wurtzite Al$_{0.67}$Sc$_{0.33}$N(0001) film sandwiched between two Pt(111) electrodes under short-circuit boundary conditions, 8 cation planes thick, ordered alloy with zigzag chains of the rarer cation, fcc Pt strained to fit the film, abrupt single-domain model, polarized from bottom to top, with one added N atom in the layer of cation plane 5 from the bottom, one per 55 Å², neutral cell
functional: r²SCAN+rVV10
remark: not checked against measurements
d$_{NN}$(N–Sc) for the added N, after relaxation: 2.16 angstrom
distance from the added N to the nearest N (after relaxation): 1.42 Å
d$_{NN}$(N–Al) for the added N, after relaxation: 1.86 angstrom